DFT results

Crystal & Symmetry & Case & Theory & Result \\
\hline
W$_{3}$NbS$_{8}$ & Pmm2, orthorhombic & -2.4% uniaxial strain parallel to [001] & PBE+D3(BJ) & lattice constant a 3.209 Å; unit cell dimension b 12.01 Å; unit-cell parameter c 5.400 Å; mass density 7.189 g/cm^3; average distance from each atom to its closest neighbor 2.400 Å; smallest first-neighbour distance of sulfur 2.390 Å \\
AsBaCeNaO6 & F-43m & - & DFT-PBEsol & lattice constant a 8.131 Å; mass density 5.825 g/cm^3; average distance from each atom to its closest neighbor 2.098 Å; smallest first-neighbour distance of barium 2.880 Å; d$_{max}$ from Ba to its first coordination shell 2.880 Å \\
GeSi$_{3}$O$_{8}$ & Fmm2, orthorhombic & - & DFT-r2SCAN & lattice constant a 5.317 Å; unit cell dimension b 12.73 Å; unit-cell parameter c 12.99 Å; mass density 2.152 g/cm^3; average distance from each atom to its closest neighbor 1.613 Å \\
MoSSe & - & sheet & DFT-PBEsol & lattice constant a 3.204 Å; average distance from each atom to its closest neighbor 2.435 Å; geometric thickness (center to center of the outermost atoms) 3.224 Å \\